With hybrid DFT (HSE06), we obtain for lead beryllium sulfide (Pb2BeS3) in Immm, #71 (remark: doubtful: it includes the strain energy of another functional's geometry) a ΔEf of -0.41 eV atom⁻¹.
With hybrid DFT (HSE06), we obtain for intermetallic Hf3Co2In3 in P-62m, #189 a ΔEf of -0.22 eV atom⁻¹.
Calculations on intermetallic ScHfIrAg in F-43m, #216 with DFT (PBEsol) yield a ΔEf of -0.55 eV atom⁻¹.
With r2SCAN+SOC, we obtain for ordered Mg0.25Zn0.75S0.5Te0.5 in R3m, #160 (remark: doubtful: it includes the strain energy of another functional's geometry) a ΔEf of -0.78 eV atom⁻¹.
Calculations on AlBF4 in I-42m, #121 with hybrid DFT (HSE06) yield a ΔEf of -2.44 eV atom⁻¹.
With rVV10, we obtain for ordered TiAgCuIn0.5Al0.5 in P-4m2, #115 a ΔEf of -0.06 eV atom⁻¹.
With DFT (PBEsol), we obtain for TiRuCN in P-3m1 a ΔEf of -0.28 eV atom⁻¹.
Calculations on intermetallic La3Au in P4/mmm, #123 with DFT (PBEsol) yield a ΔEf of -0.37 eV atom⁻¹.